Compound	System	Method	Remark	Net spin on all the In atoms [electrons]	Net spin on all the O atoms [electrons]	Net spin on all the Ti atoms [electrons]
c-In2O3	complex of Ti on the In site and a vacancy on the In sublattice, net charge -1, electron spin 1/2, host In sites with 6 bonds to O averaging 2.18 Å and 6 averaging 2.19 Å, symmetry close to C1	HSE06	this charge is never the stable one	-0.02	1.02	0.00